Calculated properties

Sn2MgO3 in Cmme | rev-vdW-DF2 | volume 18 Å³ per atom
AlInN2 in P4/mmm | PET-MAD-S 1.6 (machine-learned potential) (remark: doubtful: the cell and its end members may not have kept one structure) | energy of mixing from AlN and InN in the Fm-3m structure 291.1 meV/atom
InBP2 in R3m, No. 160, Te replacing P (4-fold site), 1 in 14 | PBEsol | density of states within about 0.4 eV of the Fermi level 0.219 states/eV per atom
2H-tungsten disulphide, under +2.4% of biaxial strain in the (0001) plane | LDA | theoretical widest gap near the Fermi level 0.552 eV | theoretical gap between filled and empty levels 0.552 eV [measured: WS2 (P63/mmc): band gap = 1.3 eV (single crystal, p-type)]
potassium tetrabromopalladate in P4/mmm, No. 123, Cu replacing Pd, 25% Cu | PBEsol | net spin moment of the cell 1 μB | largest spin moment on one atom 0.421 μB
perovskite MgGeO3 in Pnma, (001) surface, 9.9 Å film | LDA | ionization potential 7.0 eV
ReSTe in R3m, No. 160, 2D form, 1 layer | rev-vdW-DF2 | cleavage energy 0.5 J/m²
MgCuSn(110) in F-43m, No. 216, 8.7 Å film | PBEsol | surface energy 1.0 J/m²
Fe3Ni5B4 in Pm, No. 6 | SevenNet-l3i5 (machine-learned potential) | bulk modulus 214 GPa
CaGa2 in P63/mmc, (11-20) surface, 6.8 Å film | PBE (remark: doubtful) | density of states within about 0.2 eV of the Fermi level 0.413 states/eV per atom
GeSiO4(010) in Cmmm, No. 65, 15.3 Å film | PBE+D3(BJ) | ionization potential 7.6 eV
Na2In3SnPb2 in Pmmm, No. 47 | PET-OMat-S (machine-learned potential) | bulk modulus 32 GPa
Zr2GeSi3(001) in C2/m, No. 12, 7.4 Å film | PET-OMat-S (machine-learned potential) | surface energy 1.4 J/m²
NaBi, (110) film, about 14 Å thick ({100} on the underlying cubic axes) | WC | density of states within about 0.2 eV of the Fermi level 0.457 states/eV per atom
cuprite dicopper oxide, neutral native O interstitial, 24-atom cell, O-rich | MACE-MPA-0 (machine-learned potential) | defect formation energy -0.5 eV
orthorhombic yttrium chromite(100), 11.2 Å film | PBE (remark: not the ground state) | electron affinity 3.5 eV
Sc2AlN3(110) in I4/mmm, No. 139, 8.8 Å film | LDA | theoretical band gap 0.6 eV
B20 cobalt monosilicide(001), 6.6 Å film | r2SCAN | mean distance to the nearest neighbour 2.284 Å | distance between the film's outermost nuclei 5.050 Å | shortest distance between two atoms 2.264 Å
NiCuAl3 in P-3m1, (11-20) surface, 8.1 Å film | LDA (remark: doubtful: it includes the strain energy of another functional's geometry) | surface energy 1.6 J/m²
InGaP2(11-20) in P3m1, No. 156, 8.1 Å film | PBE | mean distance to the nearest neighbour 2.405 Å | distance between the film's outermost nuclei 6.735 Å | shortest distance between two atoms 2.326 Å
Ta3WS8, 2D form | PBEsol (remark: doubtful: it includes the strain energy of another functional's geometry) | energy of mixing from TaS2 and WS2 as such sheets 7.530 meV/atom
Pt3Pd3GeSi2 in P31m, neutral Si vacancy, 27-atom cell | PBE | density of states within about 0.4 eV of the Fermi level 0.355 states/eV per atom
lanthanum aluminum germanide(110) in I41md, No. 109, 4.6 Å film | PBE | surface energy 0.9 J/m²
WSSe, 2D form | PBEsol (remark: doubtful) | ionization potential 5.6 eV
TaWN2 in P3m1, (11-20) surface, 9.1 Å film | SevenNet-l3i5 (machine-learned potential) | surface energy 0.9 J/m²
Ge2SbScSe5 in P3m1, No. 156, 2D form, 2 layers | rev-vdW-DF2 | mean distance to the nearest neighbour 2.760 Å | height between the outermost atoms 29.22 Å | mean spacing of the layers 16.09 Å
KPb2 in Fd-3m, No. 227, neutral vacant K site, 24-atom cell | PBEsol+D3(BJ) | density of states within about 0.4 eV of the Fermi level 0.380 states/eV per atom
ZrTaB2 in R-3m | PET-MAD-S 1.6 (machine-learned potential) | bulk modulus 176 GPa
In2S2Te in C2, No. 5 | PBE | energy of formation -0.4 eV per atom
Ge3H, sheet, with Br for the outermost H | MS2 | electron affinity 5.0 eV
cubic barium fluoride in Fm-3m, No. 225, neutral Li interstitial defect, 24-atom cell, Ba-rich | PBEsol (remark: doubtful: it includes the strain energy of another functional's geometry) | defect formation energy 1.9 eV
HfZrNb4C2N4 in C2/m, No. 12 | r2SCAN+rVV10 | density of states within about 0.4 eV of the Fermi level 0.346 states/eV per atom